DFT results

Task: estimate the r²SCANh result for Cu17AuIn9Ga9O36 (P3m1).
Answer: net magnetization 0.00 μB per atom

Q: What does DFT-r2SCAN give for Bi8Nb16Ta28Cs (Cmmm)?
A: The V/N is 21.1 Å³ per atom.

Task: estimate the DFT-r2SCAN result for NaLa7Zr6N14 (R-3).
Answer: net magnetization 0.00 μB per atom

Q: What does DFT-r2SCAN give for a Co2ScSi2(0 0 1) slab (I4/mmm) (spin polarization neglected)?
A: The surface energy is 1.87 J m-2.

Q: What does r²SCAN+U+rVV10 give for Y2Cu2O5 (Pna21) (remark: the magnetic order is undecided)?
A: The net magnetization is 0.00 μB per atom.

Q: What does DFT-r2SCAN give for BiPb2TlLi8O12 (C2)?
A: The crystallographic density D_x is 6.85 g/cc, the energy relative to competing phases is 14 meV/atom and the E_coh per atom is 3.91 eV per atom.

Q: What does DFT-r2SCAN give for a neutral Fe vacancy in Fe2SrGe2 (C2/m)?
A: The total magnetic moment difference (cell with one vacancy minus perfect cell) is 2.55 μ_B.

Task: estimate the r²SCANh result for RhBi16Lu15O48 (R3).
Answer: V/N 15.1 Å³ per atom

Task: estimate the r²SCAN+rVV10 result for Ag2HgGeTe2Se2 (C2).
Answer: ΔE_f -0.15 eV per atom

Task: estimate the DFT-r2SCAN result for B-type holmium oxide.
Answer: crystallographic density D_x 9.36 g/cc and energy relative to competing phases 31 meV/atom
Experiment gives Ho2O3 (cubic, Ia-3) a density of 8.41 g/cm³ (theoretical density).

Q: What does DFT-r2SCAN give for Ga3Cu3Ir7Ti7Li3Sb4 (R3)?
A: The V/N is 15.3 Å³ per atom.

Q: What does DFT-HSE06 give for ZnO (zinc oxide) (P63/m)?
A: The theoretical lowest direct bandgap is 2.72 eV, the crystallographic density D_x is 4.70 g/cc and the energy relative to competing phases is 75 meV/atom.
In the lab, ZnO (P63mc) shows a density of 5.61 g/cm³ (bulk). In the lab, ZnO (wurtzite, P63mc) shows a band gap of 3.37 eV.

Task: estimate the r²SCAN+rVV10 result for Y2Zr2O6ClF (R-3m).
Answer: V/N 13.6 Å³ per atom

Task: estimate the DFT-r2SCAN result for Bi6Sr4O19 (I23).
Answer: net magnetization 0.00 μB per atom

Task: estimate the r²SCAN+rVV10 result for stannite-type copper cadmium tin selenide.
Answer: ΔE_f -0.43 eV per atom

Task: estimate the DFT-PBEsol result for Na3Ga3(TeO6)(AsO4)2 (P321).
Answer: hydrogenic donor ionization energy E_D 63.0 meV, effective Bohr radius of a hydrogenic donor 9.7 Å and ε_static (point-charge screening) 12.6

Q: What does DD-r²SCANH with spin-orbit coupling give for SnZnLiSbO6 (Pnn2)?
A: The theoretical E_gap is 5.27 eV.

Q: What does DFT-HSE06 give for MgNi2Ga2 (P-3m1)?
A: The theoretical E_gap is 0.00 eV.

Q: What does DFT-r2SCAN give for Mo2Tc2C3 (P-6m2)?
A: The ΔE_f is -0.11 eV per atom.

Task: estimate the DFT-r2SCAN result for Mn6Fe16Ge7 (Fm-3m).
Answer: bulk modulus B_0 115 GPa

Q: What does DFT-r2SCAN give for a ScCuS2(10-11) slab (P3m1) (remark: may be polar)?
A: The surface energy is 0.55 J m-2.

Q: What does DFT-r2SCAN give for Co2GaAl (Fm-3m)?
A: The shear modulus is 118 GPa and the elastic modulus (E) is 289 GPa.

Task: estimate the DFT-r2SCAN result for MoTiB3 (Cmcm).
Answer: net magnetization 0.00 μB per atom

Task: estimate the DFT-r2SCAN result for an Ir5Th2Na2Si5(0 0 1) slab (P4/nmm).
Answer: surface energy 0.25 J m-2